- an isolated pair of neutral F and Ca atoms, lowest electronic state found, relative to the separate atoms: scalar-relativistic CCSD(T) (remark: not checked against measurements) interaction energy (0.125 Å apart) 9161.6 eV, interaction energy (0.15 Å apart) 6730.5 eV, interaction energy (0.2 Å apart) 3926.3 eV, interaction energy (0.25 Å apart) 2456.9 eV, interaction energy (0.3 Å apart) 1634.8 eV, interaction energy (0.35 Å apart) 1149.4 eV
- magnesium–strontium neutral-atom pair in isolation, lowest electronic state found, relative to the separate atoms: scalar-relativistic MP2 (remark: not checked against measurements) interaction energy (2.2 Å apart) 4.165 eV, interaction energy (2.4 Å apart) 2.859 eV, interaction energy (2.6 Å apart) 1.853 eV, interaction energy (2.8 Å apart) 1.116 eV, interaction energy (3 Å apart) 0.633 eV, interaction energy (3.25 Å apart) 0.274 eV
- strontium–lanthanum neutral-atom pair in isolation, lowest electronic state found, relative to the separate atoms: scalar-relativistic ωB97M-V (remark: not checked against measurements) interaction energy (1.4 Å apart) 62.50 eV, interaction energy (1.5 Å apart) 43.93 eV, interaction energy (1.6 Å apart) 31.05 eV, interaction energy (1.8 Å apart) 15.41 eV, interaction energy (2 Å apart) 7.567 eV, interaction energy (2.2 Å apart) 3.628 eV
- yttrium–barium neutral-atom pair in isolation, lowest electronic state found, relative to the separate atoms: scalar-relativistic MP2 (remark: not checked against measurements) interaction energy (0.35 Å apart) 8378.9 eV, interaction energy (0.4 Å apart) 5748.1 eV, interaction energy (0.45 Å apart) 4126.4 eV, interaction energy (0.5 Å apart) 3069.6 eV, interaction energy (0.6 Å apart) 1773.2 eV, interaction energy (0.7 Å apart) 1040.4 eV
- an isolated pair of neutral Ar and Ta atoms, lowest electronic state found, relative to the separate atoms: scalar-relativistic LDA (remark: not checked against measurements; lacks spin-orbit coupling, which matters here) interaction energy (2.8 Å apart) -0.063 eV, interaction energy (3 Å apart) -0.083 eV, interaction energy (3.25 Å apart) -0.087 eV, interaction energy (3.5 Å apart) -0.080 eV
- beryllium–manganese neutral-atom pair in isolation, lowest electronic state found, relative to the separate atoms: scalar-relativistic Hartree-Fock (remark: not checked against measurements) interaction energy (0.8 Å apart) 53.05 eV, interaction energy (0.9 Å apart) 33.83 eV, interaction energy (1 Å apart) 22.67 eV, interaction energy (1.1 Å apart) 16.10 eV, interaction energy (1.2 Å apart) 11.99 eV, interaction energy (1.3 Å apart) 9.196 eV
- an isolated pair of neutral Ar and In atoms, lowest electronic state found, relative to the separate atoms: scalar-relativistic PBE0 (remark: not checked against measurements) interaction energy (0.25 Å apart) 9228.7 eV, interaction energy (0.3 Å apart) 6166.9 eV, interaction energy (0.35 Å apart) 4193.8 eV, interaction energy (0.4 Å apart) 2940.1 eV, interaction energy (0.45 Å apart) 2131.4 eV, interaction energy (0.5 Å apart) 1588.2 eV
- technetium–tellurium neutral-atom pair in isolation, lowest electronic state found, relative to the separate atoms: scalar-relativistic PBE0 (remark: not checked against measurements) interaction energy (0.35 Å apart) 8615.7 eV, interaction energy (0.4 Å apart) 5927.8 eV, interaction energy (0.45 Å apart) 4268.9 eV, interaction energy (0.5 Å apart) 3176.0 eV, interaction energy (0.6 Å apart) 1820.7 eV, interaction energy (0.7 Å apart) 1048.8 eV
- titanium–lanthanum neutral-atom pair in isolation, lowest electronic state found, relative to the separate atoms: scalar-relativistic ωB97M-V (remark: not checked against measurements) interaction energy (2.2 Å apart) -1.051 eV
- chromium–tungsten neutral-atom pair in isolation, lowest electronic state found, relative to the separate atoms: scalar-relativistic r²SCAN (remark: not checked against measurements) interaction energy (0.3 Å apart) 9827.4 eV, interaction energy (0.35 Å apart) 6540.7 eV, interaction energy (0.4 Å apart) 4442.6 eV, interaction energy (0.45 Å apart) 3090.5 eV, interaction energy (0.5 Å apart) 2208.5 eV, interaction energy (0.6 Å apart) 1194.6 eV
- an isolated pair of neutral Mg and P atoms, lowest electronic state found, relative to the separate atoms: scalar-relativistic ωB97M-V (remark: not checked against measurements) interaction energy (1.5 Å apart) 8.819 eV, interaction energy (1.6 Å apart) 5.850 eV, interaction energy (1.8 Å apart) 2.055 eV, interaction energy (2 Å apart) 0.338 eV, interaction energy (2.2 Å apart) -0.251 eV
- palladium–hafnium neutral-atom pair in isolation, lowest electronic state found, relative to the separate atoms: scalar-relativistic Hartree-Fock (remark: not checked against measurements; lacks spin-orbit coupling, which matters here) interaction energy (1.8 Å apart) 3.986 eV, interaction energy (2 Å apart) 0.844 eV, interaction energy (2.2 Å apart) -0.202 eV